DFT results

molybdenum in place of an ruthenium atom in amorphous Ru<sub>50</sub>Zr<sub>50</sub>, mean over sites
functional: PBEsol on r²SCAN geometries
remark: the same calculation in r2SCAN missed its lab check; a learned potential made the glass; some hops differ from the host atom's; sites were chosen for an easy hop of the host's atom
vacancy-assisted diffusion activation energy measured from the Ru self-diffusion value (difference of migration barriers, less the binding to the vacancy): 0.19 eV

rhodium in place of an ruthenium atom in amorphous Ru<sub>50</sub>Ti<sub>50</sub>, mean over sites
functional: RPBE on r²SCAN geometries
remark: the same calculation in r2SCAN missed its lab check; a learned potential made the glass; sites were chosen for an easy hop of the host's atom
vacancy-assisted diffusion activation energy measured from the Ru self-diffusion value (difference of migration barriers, less the binding to the vacancy): -0.22 eV

W on Ru's site in amorphous Ru50Zr50, mean over sites
functional: PBEsol on r²SCAN geometries
remark: the same calculation in r2SCAN missed its lab check; a learned potential made the glass; some hops differ from the host atom's; sites were chosen for an easy hop of the host's atom
vacancy-assisted diffusion activation energy measured from the Ru self-diffusion value (difference of migration barriers, less the binding to the vacancy): 0.61 eV

Cu on Ru's site in amorphous Ru50Ta50, mean over sites
functional: r2SCAN
remark: this method missed its lab check; a learned potential made the glass; only 2 sites gave a value; sites were chosen for an easy hop of the host's atom
vacancy-assisted diffusion activation energy measured from the Ru self-diffusion value (difference of migration barriers, less the binding to the vacancy): 0.10 eV

tantalum in place of an ruthenium atom in amorphous Ru<sub>50</sub>Ta<sub>50</sub>, mean over sites
functional: RPBE on r²SCAN geometries
remark: the same calculation in r2SCAN missed its lab check; a learned potential made the glass; only 2 sites gave a value; sites were chosen for an easy hop of the host's atom
vacancy-assisted diffusion activation energy measured from the Ru self-diffusion value (difference of migration barriers, less the binding to the vacancy): -0.19 eV

W on Ru's site in amorphous Ru70Ta30, mean over sites
functional: PBEsol on r²SCAN geometries
remark: the same calculation in r2SCAN missed its lab check; a learned potential made the glass; some hops don't start from their lowest state; sites were chosen for an easy hop of the host's atom
vacancy-assisted diffusion activation energy measured from the Ru self-diffusion value (difference of migration barriers, less the binding to the vacancy): -0.30 eV

Ir on Ru's site in amorphous Ru50Ta50, mean over sites
functional: r2SCAN
remark: this method missed its lab check; a learned potential made the glass; only 2 sites gave a value; sites were chosen for an easy hop of the host's atom
vacancy-assisted diffusion activation energy measured from the Ru self-diffusion value (difference of migration barriers, less the binding to the vacancy): 0.15 eV

aluminum in place of an ruthenium atom in amorphous Ru<sub>50</sub>Zr<sub>50</sub>, mean over sites
functional: RPBE on r²SCAN geometries
remark: the same calculation in r2SCAN missed its lab check; a learned potential made the glass; some hops differ from the host atom's; sites were chosen for an easy hop of the host's atom
vacancy-assisted diffusion activation energy measured from the Ru self-diffusion value (difference of migration barriers, less the binding to the vacancy): 0.46 eV

iridium in place of an ruthenium atom in amorphous Ru<sub>50</sub>Ti<sub>50</sub>, mean over sites
functional: r2SCAN
remark: this method missed its lab check; a learned potential made the glass; sites were chosen for an easy hop of the host's atom
vacancy-assisted diffusion activation energy measured from the Ru self-diffusion value (difference of migration barriers, less the binding to the vacancy): -0.18 eV

tungsten in place of an ruthenium atom in amorphous Ru<sub>50</sub>Ta<sub>50</sub>, mean over sites
functional: r2SCAN
remark: this method missed its lab check; a learned potential made the glass; some hops don't start from their lowest state; only 2 sites gave a value; sites were chosen for an easy hop of the host's atom
vacancy-assisted diffusion activation energy measured from the Ru self-diffusion value (difference of migration barriers, less the binding to the vacancy): 0.06 eV

magnesium in place of an ruthenium atom in amorphous Ru<sub>50</sub>Ta<sub>50</sub>, mean over sites
functional: PBEsol on r²SCAN geometries
remark: the same calculation in r2SCAN missed its lab check; a learned potential made the glass; only 1 site gave a value; sites were chosen for an easy hop of the host's atom
vacancy-assisted diffusion activation energy measured from the Ru self-diffusion value (difference of migration barriers, less the binding to the vacancy): -0.68 eV

Pd on Ru's site in amorphous Ru50Ta50, mean over sites
functional: PBEsol on r²SCAN geometries
remark: the same calculation in r2SCAN missed its lab check; a learned potential made the glass; only 2 sites gave a value; sites were chosen for an easy hop of the host's atom
vacancy-assisted diffusion activation energy measured from the Ru self-diffusion value (difference of migration barriers, less the binding to the vacancy): -0.22 eV